DFT results

SnI3Br [Pmn2_1] by rev-vdW-DF2 → E_f -0.72 eV per atom